Calculated properties

Li4FeO4 (P-1) by r2SCAN+U shifted to the HSE06 gap → computed onset above band gap 0.08 eV, onset of direct absorption at 10 per μm 2.03 eV, efficiency of an ideal solar cell 0.5 μm thick by direct absorption 23.7 %
HfTiMn2 (Fm-3m) by r2SCAN meta-GGA → site moments (Hf) -0.37 μB, site moments (Ti) -1.25 μB, site moments (Mn) 3.03 μB
Hf2VMn3 (R-3m) by r2SCAN meta-GGA → nearest neighbours (V–Mn) 2.50 Å, nearest neighbours (Hf–Mn) 2.92 Å
Ba3ZnFe2O9 (P-3m1) by r2SCAN+U → mean Bader charge (Ba) 1.59 e, mean Bader charge (Zn) 1.43 e, mean Bader charge (Fe) 1.93 e, mean Bader charge (O) -1.12 e